Formula & Symmetry & Case & Theory & Remark & Result \\
\hline
antifluorite Rb2O & Fm-3m & neutral H interstitial, 24-atom cell & r²SCAN+D3(BJ)-ATM & doubtful & net spin moment of the cell 0.111 μB; largest spin moment on one atom 0.004 μB \\
Ba$_2$PdSe & R$\bar{3}$m & neutral V$_{\mathrm{Ba}}$ center, 28-atom cell & DFT-r2SCAN & doubtful & net spin moment of the cell 2.001 μB \\